Computed values

crystal; space group; system; method; remark; result
NiCsC2N2Br; I4/mmm, No. 139; neutral nickel-on-bromine antisite, supercell of 28 atoms; PBEsol+SOC; doubtful: the moment doesn't fit the electron count, so bands are partly filled on this k-mesh; "total magnetization of the cell 4.426 μ_B; largest local magnetic moment (spin contribution) 1.409 μ_B; largest orbital moment magnitude on any atom 0.805 μ_B"
(110)-oriented Sn3Pb3SeTe5 surface; P2/m, No. 10; thickness t = 11.6 Å; mBEEF; -; electron affinity χ 4.24 eV
AlRu6Zr5; C2/m, No. 12; hafnium substitutional on zirconium (site 3 of 3), substitution level 1/10; r²SCAN; -; density of states within about 0.4 eV of the Fermi energy 0.257 states/eV per atom
SnPb7S8; I4/mmm, No. 139; -; HSE; -; "calculated widest band gap in the vicinity of the Fermi level 0.447 eV; calculated energy of the lowest unoccupied state relative to the highest occupied state 0.447 eV"
(100)-oriented Sn2Ni3Sb surface; Cmcm, No. 63; thickness t = 5.9 Å; GGA-PBEsol; doubtful; density of states within about 0.2 eV of the Fermi energy 0.480 states/eV per atom
CuIrS3; C2/m, No. 12; -; SevenNet-l3i5 (machine-learned potential); -; formation energy -0.26 eV per atom
BaAs2Te2Se6; P-1, No. 2; -; HSE; -; mean atomic volume 32.0 Å^3/atom
Ga2BP3; P3m1; neutral Ga vacancy (site 4 of 4), 48-atom cell; r²SCAN; doubtful: the moment doesn't fit the electron count, so bands are partly filled on this k-mesh; "total magnetization of the cell 1.175 μ_B; largest local magnetic moment (spin contribution) 0.381 μ_B"